Relaxed structures from a DFT study of MgCp2 adsorbed on Ge(100)-(2×1), with one H on each dimer atom

They can include metastable forms and reference structures, such as a clean host or a free molecule. Learned potentials proposed many of the starting structures, and made any amorphous part.

A slab (C10Ge56H34Mg), relaxed in r2SCAN+rVV10 with the first 32 atoms held:
101
Lattice="11.3135 0 0 0 11.3135 0 0 0 32" pbc="T T F"
H 3.677 0.849 5.007
H 9.331 0.846 5
H 4.808 1.98 5.007
H 10.467 1.982 5
H 0.846 3.674 5
H 6.505 3.677 5.007
H 1.982 4.811 5
H 7.637 4.808 5.007
H 3.674 6.503 5
H 9.334 6.505 5.007
H 4.811 7.639 5
H 10.465 7.637 5.007
H 0.849 9.334 5.007
H 6.503 9.331 5
H 1.98 10.465 5.007
H 7.639 10.467 5
Ge 2.828 0 5.937
Ge 8.485 0 5.937
Ge 0 2.828 5.937
Ge 5.657 2.828 5.937
Ge 2.828 5.657 5.937
Ge 8.485 5.657 5.937
Ge 0 8.485 5.937
Ge 5.657 8.485 5.937
Ge 1.414 1.414 7.352
Ge 7.071 1.414 7.352
Ge 4.243 4.243 7.352
Ge 9.899 4.243 7.352
Ge 1.414 7.071 7.352
Ge 7.071 7.071 7.352
Ge 4.243 9.899 7.352
Ge 9.899 9.899 7.352
Ge 11.292 0.021 8.757
Ge 2.806 2.85 8.757
Ge 8.508 2.806 8.758
Ge 0.022 5.634 8.759
Ge 5.636 5.681 8.757
Ge 2.852 8.464 8.758
Ge 8.462 8.506 8.758
Ge 5.678 11.29 8.759
Ge 4.242 1.413 10.084
Ge 7.073 4.247 10.081
Ge 9.896 7.069 10.083
Ge 1.414 9.899 10.084
Ge 9.9 1.411 10.253
Ge 1.416 4.241 10.253
Ge 4.247 7.075 10.255
Ge 7.069 9.896 10.256
Ge 2.826 0.001 11.449
Ge 5.658 2.832 11.437
Ge 11.311 8.484 11.441
Ge 8.483 5.659 11.451
Ge 0 2.826 11.71
Ge 2.834 5.659 11.706
Ge 5.66 8.484 11.727
Ge 8.485 11.307 11.712
Ge 1.492 1.333 13.006
Ge 6.99 1.499 12.989
Ge 4.332 4.167 12.995
Ge 9.819 4.32 12.999
Ge 7.159 6.987 13.022
Ge 1.334 7.15 12.99
Ge 9.977 9.806 13.003
Ge 4.155 9.985 13.012
Ge 5.12 0.552 14.249
Ge 3.354 2.313 14.253
Ge 7.956 3.353 14.256
Ge 6.192 5.117 14.269
Ge 10.795 6.178 14.252
Ge 9.032 7.941 14.276
Ge 2.284 9.012 14.26
Ge 0.52 10.781 14.26
H 5.368 8.661 15.546
H 5.501 0.206 15.696
H 2.989 2.693 15.699
H 8.331 2.968 15.698
H 5.821 5.473 15.715
H 11.182 5.802 15.693
H 8.688 8.304 15.727
H 2.648 8.623 15.705
H 0.144 11.151 15.706
H 2.594 0.101 16.629
C 5.675 8.581 16.58
H 7.247 10.154 16.761
C 6.665 9.369 17.221
H 4.392 6.926 17.348
C 5.159 7.664 17.531
C 2.898 11.267 17.655
H 4.449 1.529 17.945
Mg 4.622 9.819 18.237
H 1.6 9.578 18.315
C 3.876 0.708 18.351
C 2.371 10.299 18.546
C 6.762 8.937 18.568
C 5.832 7.885 18.76
H 7.435 9.335 19.314
C 3.955 0.205 19.674
H 5.67 7.34 19.679
C 3.025 10.454 19.796
H 4.6 0.578 20.457
H 2.839 9.873 20.687
